DFT results

According to BEEF-vdW on rescaled rev-vdW-DF2 geometries, inward migration of chlorine at the Co/Si-terminated (110) surface of CoSi2 (Cl coverage 1.2 × 10¹⁴ cm⁻², on-surface → subsurface (to 2.15 Å depth), lowest-energy site for each) (remark: not checked against measurements; a lower route may have been missed; the saddle leads to a state with a displaced host atom) has an overall activation barrier E_a (not ZPE-corrected) of 6.47 eV. According to r2SCAN on HSE06 geometries, In on Hf's site in HfO2 (Pca21) (charge 0, spin 1/2, about C1 symmetry, nucleus: Hf with 7 O at 2.05 to 2.20 Å, 2.14 Å from the atom with the most spin) (remark: a lower, rearranged state exists; the electron may be partly the host's own; the isotropic part lacks core polarization) has a ¹⁷⁷Hf Fermi contact hyperfine interaction of -10.1 MHz and a dipolar ¹⁷⁷Hf hyperfine coupling constant T (A∥ = a_iso + 2T) of -0.24 MHz. According to r2SCAN, a Ge dangling bond (backed by two Si and one Ge) with added H near the interface of SiO2 on relaxed Si0.5Ge0.5(001) (0.6 Å into the Si0.5Ge0.5 from interface 2) (remark: one site in one model; a lower structure may be missing; the same calculation in HSE06 missed its lab check) has an E_bind of H (isolated-atom reference, positive = stable against loss of the atom), same charge 0 with and without the atom of 3.19 eV, an energy gain upon attaching an isolated hydrogen atom with the electron chemical potential at the VBM of Si0.5Ge0.5 of 3.19 eV, a BE w.r.t. free H atom (positive = bound, midgap E_F in Si0.5Ge0.5) of 3.16 eV and a hydrogen binding energy referenced to the isolated atom in the n-type limit (Fermi energy at the CBM of Si0.5Ge0.5, positive if favorable) of 2.86 eV. At the r2SCAN level, a Ga atom (bonded to 6 O; to 5 O without the defect; 3.22 Å from the defect) at interstitial H (charge -1; as H on metal; nearest metals Ga at 1.5 Å, Ga at 2.5 Å, Ga at 2.8 Å, Ga at 3.2 Å and Ga at 3.4 Å) in amorphous Ga2O3 (remark: such values missed their lab check; a learned potential made the glass; usually not the lowest form at this charge) shows a nuclear quadrupole coupling constant C_Q of ⁷¹Ga of 6.8 MHz and an EFG tensor asymmetry of 0.47. At the LC-ωPBE-D3(BJ)/SMD//B3LYP-D4 level, the aqueous cleavage of the Ga-O bond of Ga(OH)F(H2O)-OGa(OH)2(H2O) (a cluster model of Ga2O3) by acid hydrolysis with H3O⁺ (3 further explicit waters, etchant at 1 mol/L, hydrolysis) (remark: this method missed its lab check; the metal has fewer neighbors than in many solids, so may react far more easily than its film; the metal may hold too few waters; ωB97M-V's barriers on metals are below measured ones; forms with a further bridge, which can be much lower, were left out) shows an activation free energy at 25 °C (largest rise from the reactants or any earlier minimum) of 51.5 kJ/mol and a decadic logarithm of the Eyring–Polanyi rate per bond in s⁻¹ at 25 °C with etchant at 1 mol dm⁻³ of 3.8. At the r2SCAN level, vacancy-assisted Rh migration in TiSi2 (Fddd, no. 70) (starting from an Rh_Si–V_Si pair, whose minimum-energy arrangement puts Rh on the Ti sublattice, with a < b < c) (remark: this method missed its lab check) shows an E_a for diffusion at constant c_v of 0.16 eV. At the HSE06-D3//r2SCAN+rVV10 level, GaEt3 adsorbed on bare rutile TiO2(110) (adsorbed as the whole molecule, 0.87 per square nanometre) (remark: not checked against measurements; depends on the slab's thickness; at best metastable, as a reacted form is lower in r2SCAN+rVV10) shows an adsorption energy E_ads (negative = exothermic) of -1.50 eV. At the r2SCAN level, a Zn atom (bonded to 5 O; 3.37 Å from the defect) at an O vacancy holding one H (charge -1; as H on metal; the missing O was bonded to 4 In; nearest metals In at 1.7 Å, In at 2.4 Å, In at 2.4 Å, In at 2.8 Å and Zn at 3.4 Å) in amorphous InZnO_x (In/Zn = 5/1) (remark: not checked against measurements; a learned potential made the glass; metals trap two of the electrons, and in HSE06 such forms are almost never as stable as charge +1; without the cell's charged background, about 0.2 eV higher per unit of positive charge; with the core hole its sign may differ) shows an initial-state Zn 1s core-level binding energy shift relative to the Zn average in the defect-free film of -0.44 eV and an initial-state chemical shift of the Zn 1s XPS binding energy from the same atom's defect-free value of 0.14 eV. At the optB86b-vdW on r2SCAN geometries level, Pd at an interstitial site in NbN (P-6m2, no. 187) (remark: not checked against measurements) shows a dissolution energy of Pd, referenced to bulk Pd of 11.00 eV. At the transition-state theory on HSE06//r2SCAN+rVV10 with r2SCAN+rVV10's prefactor level, a single Ge adatom on bare α-quartz SiO2(0001), closed by siloxane bridges (remark: the same calculation in r2SCAN+rVV10 missed its lab check on barriers) shows a site-to-site jump frequency per path along the easiest direction at 25 °C of 3.9e+10 s⁻¹ and a site-to-site jump frequency per path along the easiest direction at 100 °C of 9e+10 s⁻¹. At the RPBE on r2SCAN geometries level, Na migration by the vacancy mechanism in AuAl2 (Fm-3m) (on Al's site, paired with a vacancy of Al) (remark: the same calculation in r2SCAN missed its lab check) shows an E_a for diffusion at constant c_v of 0.62 eV. According to HSE06 on r2SCAN geometries, a Zn atom (bonded to 5 O; 2.91 Å from the defect) at an O vacancy holding one H (charge -1; as H on metal; the missing O was bonded to 2 Ga; nearest metals Ga at 1.9 Å, Ga at 2.3 Å, Zn at 2.6 Å, Ga at 2.9 Å and Zn at 3.0 Å) in amorphous oxide with a metal composition of In:Ga:Zn = 1:4:1 (remark: such values missed their lab check; a learned potential made the glass; metals trap two of the electrons, and in HSE06 such forms are almost never as stable as charge +1) has a ⁶⁷Zn quadrupolar coupling constant C_Q of -13.0 MHz. According to r2SCAN, a free-standing (101) slab, 1.19 nm thick, of MoSi2 (I4/mmm, no. 139) (12 atomic layers thick, terminated on each side by Si 0.99 Å above the next Mo plane before relaxation, ordered top-side F adsorption at 7.4×10¹⁴ atoms/cm², [1-1-1] transport at 300 K) (remark: not checked against measurements) has a Sharvin conductance per unit width of 3.54 G₀/nm, an area-specific ballistic conductance G_bal/A of 0.231 ×10¹⁵ S/m², a ballistic conductance per area normalized to the bulk value of 1.71, a conductivity normalised by its bulk value at the same constant τ of 0.928 and a fraction of the adsorbate-free film's ballistic conductance along the same lattice direction of 0.567. At the r2SCAN+rVV10 level, the etch step (*Ge)2GeCl2 + HF(g) → (*Ge)GeCl2F + *GeH (HF breaking the Ge-Ge back bond; once the site has reacted with 1 Cl2) on Ge(100)-(2×1), with one Cl on each dimer atom (1.28 nm² cell) (remark: includes the strain of a crowded layer; its k-points omit Γ, so the gap may be too wide) shows a calculated E_g of the thin slab before reaction, surface states included of 1.29 eV and a calculated electronic band gap of the product-adsorbed thin slab, with surface states included of 1.41 eV. At the ωB97M-V//r2SCAN+rVV10 level, the reaction Hf* + 4 F* + 2 Sn(acac)2(g) → Hf vacancy + HfF2(acac)2(g) + 2 SnF(acac)(g) at a top Hf atom (originally bonded to 6 F; already out on the surface, 6.3 Å from its lattice site) on HfO2(-111) (monoclinic, fluorinated surface, 18.3 F/nm²) (after surface restructuring, in a cell of 1.31 nm²) (remark: r2SCAN+rVV10 missed its lab check on which materials etch; the surface has many rebuilt forms, and lower ones may exist; the surface is metastable, as it has a lower form) shows an overall reaction energy per atom removed of 1.54 eV. According to rev-vdW-DF2, the band of the rock of SiH3 bonded to Si (2 modes per cell) at the reacting site after the step Si2H6(g) → Si2H5* + H* (at two neighbouring top atoms (bare Si and bare Si)) on otherwise H-passivated (111) surface of Si (simulation cell of 1.2 nm²) (remark: the product may have lower forms) has a mean harmonic wavenumber weighted by IR intensity of 494 cm-1.